Computed values

| Formula | Symmetry | System | measured | Functional | Remark | Result |
|---|---|---|---|---|---|---|
| CoPdSn4 | P4/mmm | (100)-oriented surface | - | DFT-r2SCAN | - | surface formation energy 0.77 J m-2 |
| Ni2Ga | P63/mmc | (11-24)-oriented surface, spin-paired calculation | - | DFT-r2SCAN | - | E_vac − E_F 4.67 eV |
| pyrite-type GeO2 | - | - | GeO2 (rutile, P42/mnm): band gap 4.68 eV | DFT-HSE06 | - | computed E_g 3.15 eV |
| ScZr3O | Pm-3m | - | - | DFT-r2SCAN | - | relative spread of the superconducting gap over the Fermi surface (r2SCAN, with any SOC correction) 61 %; defect-free London length λ_L 63.5 nm; clean-limit coherence length (r2SCAN, with any SOC correction) 37 nm; λ⟨ω²⟩ (r2SCAN, with any SOC correction) 350 meV²; r2SCAN logarithmically averaged phonon energy ħω_log, with the spin-orbit coupling correction if any 17.0 meV |
| ordered Ga0.5Al0.5N | P3m1 | - | - | DFT-r2SCAN | - | theoretical density 4.75 g/cm3; formation energy ΔE_cp relative to the most competing phases 8 meV per atom; energy of cohesion 5.14 eV/atom |
| Bi4Sb3Te | Pm | - | - | r²SCAN, for the best-conducting or the mean polarisation | above a zero of ε1 at 5.62 eV that is too damped to count | energy of the first plasmon for the polarisation of highest conductivity or averaged over polarisations 14.98 eV |
| Mg2In3CrS8 | R-3m | - | - | HSE06, on the structure from r²SCAN | - | high-frequency dielectric constant 5.75 |
| L12 YPd3 | Pm-3m | (100)-oriented surface | - | DFT-r2SCAN | - | surface formation energy 1.68 J m-2 |
| Ga4SnSb2Te | I-4 | - | - | r²SCAN+rVV10 | - | V/N 28.9 Å^3/atom |
| Ba5Pa3O12 | P-62m | temperature: 300, grain: 20 | - | Boltzmann equation in PET-OMat, on a structure that the potential relaxed and DFT didn't | without scattering by electrons or spins; metallic, and in good metals electrons carry most of the heat; the lattice part leaves out scattering by electrons, so may be too high | directionally averaged lattice contribution to the thermal conductivity at room temperature (MLFF + BTE) 2.61 W/(m K); phonon thermal conductivity in the direction of highest conductivity at room temperature from Boltzmann transport calculations with an ML potential 4.57 W/(m K); smallest principal value of the MLIP-based BTE lattice thermal conductivity tensor at room temperature 1.63 W/(m K); MLIP-based Boltzmann-transport lattice thermal conductivity anisotropy (highest/lowest direction) at room temperature 2.81; isotopically pure mean κ_L at room temperature (MLIP, BTE) 2.61 W/(m K); κ_ph(300 K) along a from Boltzmann transport with a machine-learned force field 1.63 W/(m K) |
| 1T-HfS2 | - | - | refractive index 2.49 | an independent-particle absorption spectrum (r²SCAN, shifted to HSE06's gap) | - | computed offset of the absorption edge above E_g 0.97 eV; birefringence at a wavelength of 589 nm 0.490; n(589 nm) 3.07 |
| ErRh2B2C | I4/mmm | - | - | DFT-r2SCAN | - | shear modulus μ 52 GPa; tensile modulus 145 GPa |
| Ag2CdZn3Ga2S8 | P1 | - | - | DFT-HSE06 | - | computed E_g 2.67 eV |
| Al7BN8 | Cm | - | - | an optimally tuned hybrid | - | computed E_g 5.85 eV |
| TlTiSbO6 | P312 | - | - | r²SCAN+U+rVV10 | - | incompressibility 159 GPa |
| In3GaSb4 | P-43m | - | - | HSEsol | - | static k value 15.8 |
| Ca2RuGe2 | C2/m | - | - | DFT-r2SCAN | - | heat of formation -0.63 eV/atom |
| Li3TaO4 | P2/c | - | - | DFT-r2SCAN | - | incompressibility 101 GPa |
| SrW2O6 | C2/m | - | - | r²SCAN+U | the magnetic order is undecided | max. atomic moment 0.45 μB; magnetisation μ_0M 0.18 T; magnetic energy difference ΔE = E_other − E_FM (lowest-energy other order) 0.0 meV per magnetic atom |
| NiPdTe | Pnma | (111)-oriented surface, spin-paired calculation | - | DFT-r2SCAN | - | surface formation energy 0.79 J m-2 |
| CaIn2P2 | P63/mmc | - | - | HSE06 with independent particles, at long wavelengths | - | Δn(ω→0) (IPA on HSE06 bands) 0.141; independent-particle refractive index n(λ → ∞) from the HSE06 band structure 3.04 |
| Li2PtO2 | Immm | temperature: 300, mass of: Li, mass: 23.0 | - | Boltzmann equation in r²SCAN, with Li's mass set to 23 | - | directionally averaged κ_L at room temperature from the r2SCAN phonon BTE with one element's mass altered 10.30 W/(m K); lattice thermal conductivity along the most conductive direction at room temperature (BTE, r2SCAN, atomic mass of one element changed) 16.01 W/(m K); r2SCAN BTE phonon thermal conductivity κ_ph in the direction of poorest heat conduction at room temperature, with one element assigned a different mass 6.57 W/(m K); lattice thermal conductivity anisotropy κ_max/κ_min at room temperature with one element's mass changed (BTE, r2SCAN) 2.43; κ_lat (avg., isotopically pure, 300 K, r2SCAN-BTE, mass of one element modified) 10.52 W/(m K); average frequency-normalised phonon broadening at room temperature from Boltzmann transport in r2SCAN with a modified mass for one element 2.43 % |
| MnWO4 | P2/c | (010) surface | - | r²SCAN+U | - | surface formation energy 0.53 J m-2 |
| cubic double perovskite Sr2CrTaO6 | - | - | - | r²SCAN+U | - | heat of formation -3.21 eV/atom |